Calculated properties

ωB97M-V/SMD//B3LYP-D4 run on the aqueous cleavage of the Si-Si bond of SiH2-Si on an edge of a ten-atom cage cut from silicon and capped with H, as on a (100) face (a cluster model of silicon) by water (helped by NH3), 3 further explicit waters, etchant at 1 mol/L, direct path with no adduct (remark: this method missed its lab check; the change with temperature is unreliable) finished: Gibbs free energy of activation ΔG‡ at 80 °C for the greatest climb from the reactants or any previously reached minimum = 84.2 kJ/mol, log10 k (Eyring, per bond, k in s⁻¹, 80 °C, 1 M etchant) = 0.4
DD-PBE0 on HSE06 geometries run on cubic gallium phosphide, (Mg_Ga + Cd_Ga) complex, charge -1, spin 1/2, about Cs symmetry, nucleus: Ga with 4 P at 2.30 to 2.37 Å, 2.3 Å from the atom with the most spin, mean of 2 alike finished: atomic spin population (Voronoi partitioning) = 0.001 electrons
r²SCAN ΔSCF on r²SCAN+rVV10 geometries run on (101)-oriented α-cristobalite SiO₂ with a single-silanol surface concentration of 4.9 × 10¹⁴ cm⁻², C atom (in C4H9O2Sb; bonded to 2 H, O and C) of the adsorbed product of the step O-Sb(OEt)2* + H → O-Sb(OEt)(OCHMe)* + H2 (earlier: Sb(OEt)3 binds at O-H and loses OEt as EtOH), adsorbate coverage of 0.61 per nm² (remark: its lab check passed, but had no case like this; the product may have lower forms; less sure, as electrons probably drifted into a level that the hole pulls down) finished: C 1s binding energy (referenced to the vacuum level of the adsorbate-free surface, calibrated to one measured line) = 291.98 eV
binary-encounter-Bethe (BEB) theory on G0W0 levels//ωB97X-D3(BJ) run on gaseous Cu(PMe3), name: (trimethylphosphine)copper (remark: not checked against measurements) finished: total electron impact ionisation cross-section at 8 eV = 1.37 Å², total electron impact ionisation cross-section at 10 eV = 2.33 Å², total electron impact ionisation cross-section at 12 eV = 3.27 Å², total electron impact ionisation cross-section at 15 eV = 4.91 Å², total electron impact ionisation cross-section at 20 eV = 8.51 Å², total electron impact ionisation cross-section at 30 eV = 13.5 Å²
ωB97M-V/C-PCM//B3LYP-D4 run on aqueous cleavage of the Si-O bond of Si(OSiH3)2(CH3)-OSiH3 (a cluster model of a low-k organosilicate) by water (helped by acetic acid), with 3 extra explicit water molecules and 1 M etchant, via an associative route (remark: this method missed its lab check; in ωB97M-V/SMD it lies below a neighboring minimum, so is no barrier from that side) finished: first transition-state free energy referenced to the reactants at infinite separation (silicon–oxygen bond formation, 25 °C) = 80.4 kJ/mol
rev-vdW-DF2 run on pristine GaN(101̄0), ordered monolayer of the thiol C11H25NS (R-SH → RS* + H*, R = 11-aminoundecyl, H* on a surface anion), 4.06 × 10¹⁴ molecules/cm², 2 per cell (remark: this kind of calculation missed its lab check) finished: SAM thickness (uncoated surface's top atom to molecules' top atom, H atoms excluded) = 12.7 Å
CCSD(T)//ωB97X-D3(BJ) run on cleavage of the OsF₄–F bond in gas-phase OsF₅ (remark: not checked against measurements; a ground state's spin is unsure) finished: bond strength (BDE, 0 K) = 3.00 eV
ωB97M-V/SMD//B3LYP-D4 run on splitting of the B–O bond of B(OH)₂-OSi(OH)₃ (a molecular model of borosilicate glass) on reaction with H₃PO₄ in water, 1 extra explicit H2O, 1 M etchant, associative mechanism (remark: this method missed its lab check) finished: gas-phase electronic term ΔE‡_gas of the Gibbs energy of activation at 25 °C = -52.7 kJ/mol, implicit solvation term in ΔG‡ (25 °C) = 38.5 kJ/mol, ΔZPVE term in ΔG‡ (25 °C) = 3.7 kJ/mol, thermal contribution to the activation enthalpy (excluding zero-point energy) at 25 °C = -5.6 kJ/mol, -TΔS term in the Gibbs free energy barrier at 25 °C = 65.9 kJ/mol
r²SCAN+rVV10//rev-vdW-DF2 run on Sc(Me-amd)Cp2 adsorbed on Al/Sc-terminated Al3Sc(111) precovered with 2.5 CH3CH(CH2)CH3 per nm², 2.03 nm² cell, Me-amd: N,N'-dimethylacetamidinate (remark: the same calculation in rev-vdW-DF2 missed its lab check on clean surfaces) finished: adsorption energy (negative values indicate binding) = -1.37 eV, change in adsorption energy relative to the clean surface (positive = weaker binding) = -0.08 eV
r2SCAN run on amorphous 1:3:6 indium-gallium-zinc oxide, Zn atom (bonded to 5 O; 2.37 Å from the defect) at an O vacancy (charge +2; the missing O was bonded to 3 In and 1 Zn; nearest metals Zn at 2.4 Å, In at 2.4 Å, In at 2.5 Å, In at 2.7 Å and In at 2.9 Å) (remark: such values missed their lab check; a learned potential made the glass; includes a lasting rearrangement of the glass) finished: C_Q (e²qQ/h) of ⁶⁷Zn = 36.4 MHz, quadrupole asymmetry parameter η = 0.32
HSE06 on r²SCAN+rVV10 geometries run on γ-InSe:As (R3m) with 6.25% of Se replaced by As (1.1 × 10^21 cm^-3), bulk, supercell with neutral dopants, site next to 3 In in the lower (−z) half-layer, fixed undoped r2SCAN+rVV10 lattice, Wyckoff site symmetry 3m, spin-orbit coupling omitted (remark: this method missed its lab check; another form is close in energy, and other methods may prefer it) finished: calculated shift in bandgap energy from the undoped to the doped crystal (host-like band edges) = -0.233 eV
rev-vdW-DF2 run on clean Pt(111), ordered monolayer of the carboxylic acid C9H18O2 (R-COOH → RCOO* + ½ H2, R = octyl), 3.75 × 10¹⁴ molecules/cm², 1 per cell finished: gauche defect count of the molecular tails = 0 per cell, avg. no. of bonds to substrate = 2 per molecule, mean d(O_mol–Pt_surf) = 2.12 Å
r²SCAN+rVV10//rev-vdW-DF2 run on CH₃CH adsorbed on Al/Cu-terminated η2-CuAl (001) (b < c < a axis convention) (remark: the same calculation in rev-vdW-DF2 missed its lab check) finished: E_f (vs. CH₄(g), H₂(g)) = 1.69 eV
rev-vdW-DF2 run on outward O diffusion at Ru(101̄1), adsorbate density 15.1 O nm⁻² (10/cell), subsurface-to-surface path of the weakest-bound atom between its lowest-energy sites, initial depth up to 2.15 Å, remaining adsorbates on the surface (remark: not checked against measurements; a lower route may have been missed; the highest saddle may be that of a move along the surface) finished: zero-point-exclusive overall barrier height = 1.29 eV, zero-point vibrational energy (ZPVE) correction to the barrier height = -0.05 eV, pre-exponential factor at 300 °C = 1e+13 s⁻¹
r²SCAN+rVV10//rev-vdW-DF2 run on reaction Si2Cl6* → 2 SiCl3* on Ni-terminated δ-Ni2Si(100) (axes b < a < c) precovered with 3.8 CO per nm², periodic surface cell of 1.05 square nanometres (remark: the same calculation in rev-vdW-DF2 missed its lab check on clean surfaces' barriers; the layer rearranges into a higher form than its reference, and a lower one may exist; DFT didn't follow the whole path) finished: activation energy (E_a) relative to the adsorbed reactant state = 1.45 eV, transition-state level on the energy profile, with the gas-phase reactant as zero = 0.72 eV
binary-encounter-Bethe (BEB) theory on G0W0 levels//ωB97X-D3(BJ) run on gaseous ZnH(OMe), name: hydrido(methoxo)zinc (remark: not checked against measurements) finished: ionization rate constant K_iz for Maxwellian electrons at T_e = 2 eV = 1.8e-16 m³/s, ionization rate constant K_iz for Maxwellian electrons at T_e = 3 eV = 1.5e-15 m³/s, ionization rate constant K_iz for Maxwellian electrons at T_e = 5 eV = 9.9e-15 m³/s, ionization rate constant K_iz for Maxwellian electrons at T_e = 10 eV = 5.3e-14 m³/s